Simulation summary

Formula & Symmetry & Case & Functional & Remark & Result \\
\hline
TiVBr6 & P-31m & - & optPBE-vdW & - & maximum site-projected spin moment 2.214 Bohr magnetons \\
FeB-type TiSi & Pnma & -0.5% biaxial strain parallel to (001) & HSE & without LO-TO splitting & top zone-centre optical mode 480 cm⁻¹ \\